First-principles data

DFT-r2SCAN run on HfCrP, (001) film, about 8 Å thick (remark: doubtful) finished: workfunction = 4.0 eV
DFT-HSE06 run on Sr2OSe (Cmcm, no. 63) finished: mass density = 4.391 g/cc, mean nearest-neighbour distance = 2.598 Å, length of lattice vector a = 4.124 Å, b = 14.09 Å, c-axis length = 7.034 Å, mean Se–neighbor distance (17 nearest neighbors) = 3.694 Å
DFT-r2SCAN run on GaIn2Al5Sb4As4 (P1, no. 1) finished: orientationally averaged effective hole mass (harmonic average) = 0.234 mₑ, energy of mixing ΔE_mix (reference states: Al5Ga3Sb4As4 and Al5In3Sb4As4, both in space group Cm) = 3.627 meV per atom
DFT-r2SCAN run on Ir2USi2 (P4/nmm, no. 129) (remark: not the ground state) finished: magnetic moment per atom = 0.5 μB/atom
DFT-r2SCAN run on hexagonal CdTe, point defect Mn(Cd), 1/18 substitution finished: length of lattice vector a = 4.623 Å, c-axis length = 7.580 Å, mean distance between the dopant and its 4 nearest neighbours = 2.750 Å, volume change per atom = -0.580 %
DFT-PBEsol run on Rb2PdH2 (I4/mmm), (001) surface, 12.7 Å film finished: electron affinity χ = 0.8 eV
TASK run on Sc3GeS2 (Immm, no. 71), (001) surface plane, 22.3 Å slab finished: workfunction = 1.8 eV
r2SCAN+SOC run on NbZrPb2O6 (R3m, no. 160), point defect Cu(Pb) (site 1 of 2), 1/8 substitution (remark: doubtful: it includes the strain energy of another functional's geometry) finished: substitution energy = 0.6 eV